First-principles data

Crystal	Symmetry	Functional	Nb 4d orbital occupancy per atom	Barycentre of the filled part of the Nb 4d band referenced to the Fermi energy [eV]	N 2p orbital occupancy per atom	Barycentre of the filled part of the N 2p band referenced to the Fermi energy [eV]
LaHfNbN3	P2_1/m, no. 11	DFT (r2SCAN)	3.4	-3.14	4.0	-4.13